DFT results

Calculations on an In vacancy in the interfacial region between Al$_{2}$O$_{3}$ and the As-terminated In$_{0.5}$Ga$_{0.5}$As(001) substrate (d = 5.4 Å from interface 2 into In$_{0.5}$Ga$_{0.5}$As, bottom As-terminated (001) face of In$_{0.5}$Ga$_{0.5}$As facing Al$_{2}$O$_{3}$, 4-fold As coordination) with HISS (remark: one site in one model; one charge is only metastable; the same calculation in HSE06 missed its lab check) yield an ε(-1/-2) − E$_{VBM}$, In$_{0.5}$Ga$_{0.5}$As of 1.27 eV, an ε(-1/-3) − E$_{VBM}$, In$_{0.5}$Ga$_{0.5}$As of 1.12 eV and an ε(-2/-3) − E$_{VBM}$, In$_{0.5}$Ga$_{0.5}$As of 0.98 eV.